Computed values

We ran optB88-vdW//r²SCAN+rVV10 on MoCl5 adsorbed on a full inhibitor layer of 3-hexyne (bound by hexyne → C6H9* + ½ H2; 2.7 per nm²), less one molecule per cell, on Cu (111), bare (1.48 nm² periodic slab model) (remark: not checked against measurements; the inhibitors move aside, over an unknown barrier) and found that its adsorption energy for molecular (undissociated) adsorption, negative if favorable is -2.74 eV.

When interstitial O in alpha-Al2O3 [R-3c] (charge +2, spin 1, about C1 symmetry, nucleus: Al with 6 O at 1.77 to 1.94 Å, 1.87 Å from the atom with the most spin) is calculated with DD-PBE0 on HSE06 geometries (remark: a lower, rearranged state exists; the ground state is unsure; the sign means little, as η is near 1), the quadrupole coupling constant C$_Q$(²⁷Al) is 4.97 MHz.

We ran ωB97M-V/SMD//B3LYP-D4 on the cleavage of the B–F bond of [B(OH)F$_2$-F]⁻ by OH⁻ in water (explicit solvation by 3 extra waters, 1 molar etchant, dissociative channel) (remark: this method missed its lab check; the change with temperature is unreliable; continuum solvation is poor at so high a charge) and found that its activation free energy at 80 °C (largest rise from the reactants or any earlier minimum) is 93.9 kJ/mol and its log10 k (Eyring, per bond, k in s⁻¹, 80 °C, 1 M etchant) is -1.0.

We ran LAK on r²SCAN geometries on an O atom (bonded to 1 In, 1 Ga and 1 Zn; 3.28 Å from the defect) at an O vacancy holding two H (charge 0; as two H on metals; the missing O was bonded to 2 In and 1 Zn; nearest metals In at 2.0 Å, Zn at 2.3 Å, In at 2.4 Å, Ga at 2.8 Å and Ga at 3.4 Å) in amorphous 3:2:1 indium-gallium-zinc oxide (remark: such values missed their lab check; a learned potential made the glass) and found that its ¹⁷O quadrupole coupling C_Q (eQV_zz/h) is -4.89 MHz.